tetragonal MgRh4Al3 [No. 123] / DFT-r2SCAN (remark: metallic, and in good metals electrons carry most of the heat) / bulk over shear modulus 1.69 / longitudinal sound speed 6.57 km/s / transverse sound speed 3.78 km/s / mean sound speed 4.20 km/s / Debye temperature 526 K / minimum lattice thermal conductivity 1.4 W/(m K)
Zr2Au3Ga [Fmmm] / DFT-r2SCAN (remark: metallic, and in good metals electrons carry most of the heat) / bulk over shear modulus 2.67 / longitudinal sound speed 4.11 km/s / transverse sound speed 2.05 km/s / mean sound speed 2.30 km/s / Debye temperature 261 K / minimum lattice thermal conductivity 0.66 W/(m K)